Relaxed structures from a DFT study of interstitial H at the As core of the 90° Shockley partial in AlAs (F-43m)

They can include metastable forms and reference structures, such as a clean host or a free molecule. Learned potentials proposed many of the starting structures, and made any amorphous part.

The defect in the dipole's cell (Al288As288H, net moment 1 μB), relaxed in r2SCAN:
577
Lattice="19.6482 -19.728 0.0167 22.0094 19.728 -0.0284 0 0 16.0645" pbc="T T T"
As 20.445 -16.857 0.016
Al 22.744 -16.027 0.018
As 15.7 -13.55 0.013
As 22.638 -13.566 0.009
Al 18.029 -12.726 0.014
As 10.993 -10.263 0.025
As 17.985 -10.264 0.009
Al 20.309 -9.448 0.005
As 20.337 -6.986 0.004
Al 29.516 -6.253 0.014
Al 8.611 -6.125 0.021
As 29.552 -3.803 0.002
As 36.252 -3.756 0.021
As 8.52 -3.67 0.022
Al 3.818 -2.865 0.016
Al 18.207 -2.867 -0.003
Al 35.924 0.333 -0.006
Al 1.117 0.414 0.021
Al 7.937 0.401 0.041
As 21.192 2.877 -0.009
Al 16.688 3.762 -0.004
As 30.654 6.127 0.03
As 16.756 6.204 0.004
As 23.635 6.172 -0.004
Al 19.049 7.01 -0.002
Al 25.963 6.989 -0.001
As 12.157 9.422 -0.015
As 19.065 9.462 0.005
As 26 9.451 0.001
Al 14.456 10.228 0.024
Al 21.365 10.287 -0.003
Al 28.325 10.28 0.012
As 21.323 12.745 -0.004
As 28.301 12.743 -0.001
Al 16.705 13.52 0.008
Al 23.63 13.568 -0.007
As 23.517 16.026 -0.016
Al 18.872 16.835 -0.008
As 3.451 -0.419 0.077
As 14.423 12.675 0.066
Al 31.843 -3.016 0.179
Al 13.976 0.618 0.25
As 32.242 -0.64 0.554
Al 11.654 0.606 1.362
As 12.259 -3.577 1.861
As 28.691 -0.535 1.948
As 34.753 -0.507 1.939
Al 24.362 0.421 1.926
As 10.973 2.932 1.922
As 16.997 -16.848 2.026
Al 19.311 -16.017 2.027
As 19.185 -13.559 2.021
As 26.072 -13.528 1.991
Al 14.535 -12.714 2.027
Al 21.497 -12.739 2.017
As 21.451 -10.281 2.012
As 28.341 -10.28 1.994
As 14.491 -10.248 2.018
Al 23.757 -9.459 2.01
Al 30.657 -9.523 2.006
Al 9.827 -9.398 2.037
Al 16.833 -9.432 2.02
As 30.646 -7.09 2.008
As 16.859 -6.967 2.022
As 23.773 -7.004 2.007
As 9.842 -6.909 2.027
Al 19.197 -6.154 2.014
Al 26.08 -6.21 2.002
Al 12.192 -6.059 1.955
As 26.15 -3.753 1.996
As 5.035 -3.671 2.032
As 19.326 -3.693 2.016
Al 28.452 -2.992 2.001
Al 21.664 -2.86 1.999
Al 35.143 -2.918 2.044
Al 14.701 -2.815 1.986
As 22.012 -0.409 1.982
Al 17.542 0.412 2.028
Al 39.349 0.419 1.99
As 4.236 2.867 2.005
As 17.767 2.872 2.004
As 24.685 2.873 1.986
Al 20.067 3.71 2.004
Al 27.043 3.68 1.994
Al 6.498 3.752 1.966
Al 13.238 3.796 1.969
Al 34.726 3.786 2.008
As 27.14 6.148 2.005
As 13.299 6.231 2.002
As 20.178 6.169 2.006
As 34.176 6.155 2.01
Al 8.721 7.008 1.956
Al 15.605 6.994 2.011
Al 22.485 7.003 2.005
Al 29.481 6.961 2.047
As 15.612 9.438 2.026
As 29.516 9.445 2.022
As 22.521 9.464 2.007
Al 17.905 10.265 2.013
Al 24.837 10.291 2.008
As 17.863 12.719 2.014
As 24.811 12.755 2.004
Al 20.155 13.552 2.006
Al 27.131 13.594 2.008
As 20.041 16.008 1.995
Al 22.329 16.846 1.991
As 22.016 19.303 1.993
Al 32.93 -6.269 2.108
Al 7.36 -2.793 2.064
As 15.27 -0.422 2.062
Al 4.656 0.421 2.061
As 31.345 2.657 2.132
H 32.895 2.693 2.109
As 32.891 -3.83 2.213
As 7.033 -0.345 2.182
Al 30.943 0.214 2.387
As 11.796 -0.39 3.675
Al 11.202 -2.76 3.93
Al 27.65 0.395 3.925
Al 35.899 0.378 3.9
As 20.455 -16.854 4.036
Al 22.757 -16.027 4.034
As 15.704 -13.552 4.034
As 22.638 -13.57 4.025
Al 18.032 -12.728 4.029
Al 24.937 -12.747 4.016
As 10.994 -10.273 4.039
As 17.989 -10.269 4.025
As 24.887 -10.295 4.015
Al 20.311 -9.452 4.021
Al 27.191 -9.502 4.005
Al 13.321 -9.393 4.023
As 27.181 -7.064 4.01
As 20.34 -6.992 4.018
As 13.337 -6.907 3.997
Al 29.498 -6.35 4.014
Al 22.654 -6.166 4.014
Al 15.698 -6.118 4.029
Al 8.684 -6.007 4.038
As 29.484 -3.933 3.995
As 36.288 -3.754 4.04
As 15.799 -3.653 4.036
As 22.769 -3.706 4.01
As 8.716 -3.493 4.043
Al 3.798 -2.874 4.032
Al 25.084 -2.89 4.005
Al 18.18 -2.849 4.021
As 3.459 -0.422 4.024
As 25.355 -0.431 3.986
As 38.249 -0.42 3.998
Al 1.142 0.419 4.013
Al 14.092 0.392 4.036
Al 20.909 0.424 4.022
As 28.17 2.828 4.037
As 14.327 2.864 3.962
As 21.204 2.878 4.008
As 7.571 3.011 4
Al 16.622 3.691 4.003
Al 23.53 3.712 3.999
Al 37.872 3.716 4.023
Al 9.871 3.783 3.952
As 9.864 6.228 3.959
As 16.723 6.15 4.016
As 23.648 6.176 4.008
Al 12.16 7.016 4.005
Al 19.023 6.979 4.012
Al 25.975 7.004 4.011
As 19.052 9.437 4.016
As 12.154 9.453 4.012
As 26.023 9.475 4.012
Al 14.464 10.221 4.038
Al 21.353 10.273 4.015
Al 28.352 10.322 4.022
As 21.315 12.731 4.013
As 28.361 12.807 4.011
Al 16.721 13.52 4.03
Al 23.621 13.558 4.01
As 23.502 16.016 4.002
Al 18.898 16.847 4.007
As 18.571 -0.408 4.077
As 35.537 2.845 4.075
As 30.653 6.107 4.079
Al 32.996 6.97 4.054
As 14.447 12.659 4.072
Al 31.706 -3.066 4.23
Al 30.556 3.633 4.24
Al 8.053 0.612 4.275
As 31.181 -0.651 4.761
Al 10.373 0.602 5.385
As 28.875 -0.635 5.772
As 34.859 -0.46 5.929
As 10.985 2.935 5.937
Al 19.313 -16.018 6.05
As 19.182 -13.559 6.041
As 26.07 -13.527 6.039
Al 14.533 -12.711 6.042
Al 21.496 -12.741 6.036
As 21.45 -10.282 6.031
As 28.343 -10.279 6.015
As 14.498 -10.245 6.025
Al 23.757 -9.46 6.021
Al 30.653 -9.505 6.039
Al 9.829 -9.398 6.047
Al 16.834 -9.434 6.031
As 30.646 -7.066 6.044
As 16.867 -6.974 6.023
As 23.772 -7.006 6.022
As 9.842 -6.909 6.042
Al 19.201 -6.158 6.025
Al 26.083 -6.221 6.019
Al 12.189 -6.057 6.026
As 26.151 -3.769 6.015
As 5.011 -3.702 6.031
As 19.329 -3.701 6.02
As 12.249 -3.572 6.025
Al 28.462 -3.054 5.992
Al 21.664 -2.866 6.02
Al 35.14 -2.933 6.032
Al 7.324 -2.81 6.035
As 22.012 -0.418 6.028
Al 24.321 0.439 6.008
Al 39.381 0.423 5.997
As 4.226 2.873 6.033
As 17.743 2.869 6.016
As 24.66 2.888 6.019
Al 13.271 3.727 5.979
Al 20.056 3.699 6.012
Al 27.005 3.709 6.024
Al 6.498 3.752 6.034
As 13.295 6.179 5.998
As 20.171 6.162 6.019
As 27.131 6.171 6.025
As 34.212 6.173 6.043
Al 8.723 7.003 5.979
Al 15.594 6.977 6.024
Al 22.482 6.993 6.016
As 15.609 9.425 6.043
As 22.517 9.454 6.021
As 29.511 9.466 6.035
Al 17.906 10.247 6.025
Al 24.833 10.278 6.021
As 17.875 12.698 6.026
As 24.801 12.739 6.017
Al 20.161 13.552 6.024
Al 27.12 13.572 6.014
As 20.051 16.012 6.016
Al 22.341 16.852 6.016
As 22.064 19.314 6.012
As 17 -16.85 6.064
Al 32.948 -6.295 6.097
Al 14.661 -2.791 6.063
As 6.758 -0.412 6.107
Al 4.486 0.411 6.073
Al 17.372 0.422 6.07
Al 34.293 3.717 6.068
Al 29.473 6.991 6.065
As 32.918 -3.854 6.17
As 14.989 -0.346 6.185
As 31.965 2.824 6.165
Al 32.621 0.429 6.429
As 10.227 -0.407 7.682
Al 10.838 -2.785 7.939
As 25.54 -0.419 7.942
Al 27.921 0.414 7.89
Al 35.97 0.39 7.916
As 22.644 -13.561 8.044
Al 18.02 -12.729 8.05
Al 24.933 -12.701 8.033
As 17.983 -10.267 8.043
As 24.902 -10.252 8.031
Al 27.214 -9.46 8.022
Al 13.328 -9.422 8.037
Al 20.307 -9.448 8.039
As 13.367 -6.952 8.012
As 20.339 -6.986 8.037
As 27.23 -7.005 8.028
Al 22.659 -6.161 8.032
Al 29.541 -6.224 8.045
Al 15.717 -6.144 8.034
As 29.605 -3.756 8.036
As 36.278 -3.789 8.03
As 15.846 -3.69 8.028
As 22.785 -3.697 8.027
Al 18.204 -2.866 8.032
Al 25.107 -2.868 8.015
As 18.571 -0.424 8.025
As 38.279 -0.432 8.003
Al 20.884 0.428 8.015
As 7.636 2.875 8.014
As 21.187 2.88 8.026
As 28.241 2.857 7.991
As 14.406 3.015 8.014
Al 23.513 3.719 8.026
Al 37.813 3.714 8.035
Al 9.89 3.764 7.952
Al 16.687 3.762 8.027
As 9.86 6.208 7.981
As 16.755 6.204 8.034
As 23.633 6.176 8.03
Al 12.165 6.98 8.008
Al 19.049 7.01 8.031
Al 25.962 6.992 8.036
Al 32.99 6.981 8.048
As 12.158 9.42 8.017
As 19.065 9.462 8.038
As 25.999 9.454 8.034
Al 21.366 10.285 8.031
Al 28.325 10.283 8.045
As 21.325 12.743 8.033
As 28.3 12.746 8.03
Al 16.72 13.49 8.031
Al 23.633 13.566 8.029
As 23.521 16.024 8.026
Al 18.889 16.829 8.023
As 20.454 -16.854 8.061
Al 22.751 -16.022 8.055
As 15.691 -13.552 8.052
As 10.991 -10.261 8.059
Al 8.611 -6.123 8.053
As 8.52 -3.669 8.055
Al 3.822 -2.866 8.054
As 3.464 -0.419 8.123
Al 1.136 0.418 8.079
Al 7.938 0.401 8.074
As 35.486 2.833 8.05
Al 30.636 3.634 8.12
As 30.654 6.117 8.064
Al 14.459 10.218 8.053
As 14.432 12.664 8.095
Al 31.924 -3.027 8.233
Al 13.976 0.617 8.282
As 32.481 -0.615 8.73
Al 11.654 0.606 9.393
As 34.764 -0.61 9.806
As 12.258 -3.576 9.893
As 28.825 -0.477 9.942
As 26.073 -13.527 10.024
Al 21.496 -12.736 10.05
As 14.479 -10.275 10.05
As 21.455 -10.277 10.044
As 28.341 -10.281 10.026
Al 23.763 -9.45 10.042
Al 30.656 -9.53 10.036
As 30.643 -7.096 10.039
As 23.787 -6.993 10.037
Al 19.193 -6.158 10.046
Al 26.097 -6.19 10.032
Al 12.192 -6.058 9.988
As 19.325 -3.695 10.048
As 26.189 -3.726 10.021
Al 21.663 -2.859 10.03
Al 28.497 -2.941 10.03
Al 14.699 -2.814 10.019
As 22.014 -0.408 10.014
Al 24.363 0.428 9.959
Al 39.325 0.429 10.03
As 4.242 2.867 10.04
As 10.973 2.931 9.954
As 17.764 2.874 10.037
As 24.691 2.878 10.017
Al 20.062 3.713 10.038
Al 27.058 3.679 10.024
Al 6.503 3.754 9.999
Al 13.238 3.794 10.001
As 27.141 6.149 10.036
As 34.154 6.085 10.039
As 13.3 6.23 10.034
As 20.176 6.172 10.04
Al 8.722 7.007 9.988
Al 15.606 6.99 10.043
Al 22.484 7.005 10.04
As 22.521 9.465 10.042
Al 17.906 10.261 10.048
Al 24.837 10.291 10.042
As 24.812 12.754 10.04
Al 20.155 13.55 10.042
Al 27.132 13.594 10.042
As 20.037 16.009 10.036
Al 22.326 16.848 10.029
As 21.996 19.304 10.035
As 16.987 -16.843 10.06
Al 19.303 -16.014 10.062
As 19.183 -13.556 10.054
Al 14.485 -12.755 10.058
Al 9.828 -9.393 10.069
Al 16.817 -9.444 10.052
As 16.855 -6.976 10.054
As 9.842 -6.904 10.059
Al 32.934 -6.314 10.143
As 5.037 -3.672 10.069
Al 35.148 -3.044 10.055
Al 7.362 -2.793 10.098
As 15.268 -0.421 10.095
Al 4.664 0.422 10.102
Al 17.538 0.413 10.063
Al 34.2 3.586 10.053
Al 29.483 6.967 10.074
As 15.613 9.434 10.059
As 29.516 9.451 10.051
As 17.863 12.716 10.054
As 7.04 -0.345 10.219
As 31.765 2.779 10.164
As 32.89 -3.878 10.27
Al 31.062 0.402 10.441
As 11.796 -0.39 11.708
Al 27.697 0.403 11.915
Al 24.937 -12.745 12.048
As 24.887 -10.294 12.046
Al 27.191 -9.501 12.037
Al 13.319 -9.396 12.048
As 27.182 -7.061 12.04
As 20.341 -6.994 12.047
As 13.338 -6.909 12.028
Al 29.498 -6.349 12.046
Al 22.657 -6.164 12.042
As 29.483 -3.929 12.021
As 22.778 -3.704 12.035
Al 25.095 -2.882 12.025
Al 11.203 -2.759 11.963
As 25.393 -0.425 11.998
As 38.111 -0.423 11.977
Al 1.132 0.418 12.047
Al 35.727 0.406 11.971
As 14.326 2.865 11.996
As 21.203 2.878 12.038
As 35.457 2.858 12.043
As 7.573 3.01 12.033
Al 16.621 3.691 12.037
Al 23.528 3.713 12.026
Al 37.802 3.702 12.026
Al 9.873 3.781 11.985
As 9.863 6.226 11.991
As 23.649 6.176 12.04
Al 12.16 7.012 12.037
Al 19.022 6.981 12.048
Al 25.977 7.002 12.041
Al 32.99 6.969 12.045
As 12.152 9.448 12.044
As 26.024 9.474 12.045
Al 21.352 10.273 12.05
As 21.313 12.732 12.049
As 28.362 12.807 12.044
Al 23.62 13.559 12.044
As 23.5 16.016 12.037
Al 18.871 16.849 12.034
As 20.461 -16.854 12.061
Al 22.76 -16.025 12.064
As 15.686 -13.564 12.059
As 22.638 -13.569 12.056
Al 18.016 -12.737 12.058
As 10.994 -10.271 12.068
As 17.983 -10.276 12.054
Al 20.307 -9.455 12.051
Al 15.697 -6.119 12.059
Al 8.685 -6.006 12.07
As 36.266 -3.758 12.099
As 15.799 -3.654 12.068
As 8.718 -3.493 12.077
Al 3.796 -2.875 12.066
Al 18.18 -2.849 12.052
As 3.452 -0.423 12.058
As 18.571 -0.407 12.108
Al 14.091 0.393 12.07
Al 20.909 0.424 12.052
As 28.21 2.833 12.053
As 30.648 6.115 12.103
As 16.722 6.151 12.05
As 19.05 9.439 12.054
Al 14.464 10.209 12.074
Al 28.352 10.323 12.051
As 14.444 12.643 12.115
Al 16.713 13.512 12.071
Al 30.616 3.634 12.152
Al 31.698 -3.055 12.265
Al 8.057 0.612 12.31
As 31.171 -0.631 12.734
Al 10.375 0.603 13.42
As 28.878 -0.639 13.785
As 16.991 -16.855 14.047
As 28.339 -10.284 14.046
Al 26.078 -6.223 14.05
As 26.142 -3.769 14.04
As 19.332 -3.701 14.048
Al 28.454 -3.06 14.021
Al 21.668 -2.867 14.045
As 34.781 -0.45 14.023
Al 24.338 0.434 14.021
Al 39.3 0.411 13.997
As 10.986 2.935 13.972
As 17.743 2.869 14.049
As 24.663 2.884 14.04
Al 13.272 3.728 14.013
Al 20.057 3.698 14.044
Al 27.007 3.701 14.025
As 13.295 6.18 14.032
As 34.209 6.17 14.049
Al 8.722 7 14.01
Al 22.483 6.992 14.048
As 24.802 12.738 14.049
Al 27.121 13.57 14.046
As 20.034 16.021 14.044
Al 22.325 16.855 14.042
As 22.008 19.314 14.021
Al 19.307 -16.023 14.065
As 19.176 -13.564 14.068
As 26.069 -13.529 14.07
Al 14.53 -12.714 14.065
Al 21.491 -12.744 14.065
As 21.446 -10.285 14.061
As 14.497 -10.247 14.053
Al 23.753 -9.462 14.052
Al 30.649 -9.511 14.069
Al 9.83 -9.398 14.074
Al 16.833 -9.435 14.06
As 30.635 -7.075 14.076
As 16.868 -6.975 14.053
As 23.768 -7.008 14.052
As 9.843 -6.909 14.075
Al 32.934 -6.296 14.131
Al 19.202 -6.159 14.054
Al 12.19 -6.057 14.056
As 5.012 -3.704 14.063
As 12.25 -3.572 14.057
Al 35.099 -2.919 14.091
Al 7.325 -2.81 14.067
Al 14.662 -2.791 14.095
As 6.758 -0.413 14.138
As 22.024 -0.419 14.051
Al 4.487 0.411 14.101
Al 17.373 0.422 14.102
As 4.226 2.872 14.063
Al 34.275 3.712 14.067
Al 6.498 3.751 14.066
As 20.171 6.161 14.052
As 27.132 6.165 14.055
Al 15.595 6.977 14.06
Al 29.471 6.994 14.083
As 15.608 9.425 14.082
As 22.518 9.453 14.054
As 29.511 9.468 14.067
Al 17.903 10.254 14.063
Al 24.834 10.277 14.052
As 17.866 12.708 14.072
Al 20.152 13.558 14.055
As 32.886 -3.86 14.205
As 14.99 -0.346 14.217
As 31.947 2.837 14.164
Al 32.502 0.429 14.463
As 10.227 -0.408 15.716
Al 27.923 0.39 15.913
As 13.367 -6.95 16.043
Al 25.1 -2.874 16.044
Al 10.839 -2.786 15.971
As 25.535 -0.425 15.969
As 38.26 -0.43 16.036
Al 20.892 0.425 16.041
As 28.201 2.844 16.014
As 35.547 2.82 16.014
As 7.635 2.875 16.046
As 14.407 3.015 16.047
Al 30.563 3.656 16.036
Al 37.871 3.715 16.037
Al 9.889 3.765 15.985
As 9.859 6.208 16.014
Al 12.165 6.983 16.041
Al 32.995 6.981 16.04
Al 24.927 -12.709 16.064
As 24.893 -10.262 16.063
Al 27.203 -9.474 16.054
Al 13.33 -9.419 16.062
As 27.208 -7.026 16.061
Al 22.656 -6.164 16.063
Al 15.719 -6.143 16.064
As 15.848 -3.689 16.059
As 22.779 -3.699 16.057
As 18.577 -0.425 16.055
Al 23.518 3.714 16.051
